We ran DFT (PBEsol) on diffusion of interstitial Cr in ZB indium phosphide (path: the lowest for long-range travel, charge +1) (remark: the same calculation in r2SCAN missed its lab check) and found that its volume of migration, defined as +∂E<sub>m</sub>/∂p is -0.5 Å3, its dE_m/dε for in-plane biaxial strain, (001) plane (ε > 0 in tension, min. over orientations) is -4 meV/%, its maximum ∂E<sub>m</sub>/∂ε<sub>biax</sub> over orientations, (001) plane, tensile strain positive is 14 meV/%, its smallest signed change in migration barrier per unit tensile strain over all orientations, uniaxial stress along [110] is -4 meV/% and its largest (most positive) strain coefficient of the migration energy among orientations, under uniaxial tension along [110] is 18 meV/%. When diffusion of interstitial K in rhombohedral lanthanum aluminate (space group R-3c) (path: the lowest for long-range travel, charge +1) is calculated with HSE06 hybrid DFT (remark: rough, as the host's stress is far from linear; a rival form or path lies close; not checked against measurements), the volume of migration, defined as +∂E<sub>m</sub>/∂p is 5.0 Å3, the rate of change of the diffusion barrier with equibiaxial tensile strain in the (001) plane is -103 meV/%, the smallest signed change in migration barrier per unit tensile strain over all orientations, uniaxial stress along [100] is -233 meV/% and the largest (most positive) strain coefficient of the migration energy among orientations, under uniaxial tension along [100] is 90 meV/%. When Zr migration by the interstitial mechanism in alpha-quartz GeO2 (space group P3121) (path: the lowest for long-range travel along one line, charge +4) is calculated with HSE06 hybrid DFT (remark: a rival form or path lies close; not checked against measurements), the volume of migration, defined as +∂E<sub>m</sub>/∂p is 8.3 Å3, the rate of change of the diffusion barrier with equibiaxial tensile strain in the (001) plane is -74 meV/%, the smallest signed change in migration barrier per unit tensile strain over all orientations, uniaxial stress along [100] is -51 meV/% and the largest (most positive) strain coefficient of the migration energy among orientations, under uniaxial tension along [100] is -1 meV/%.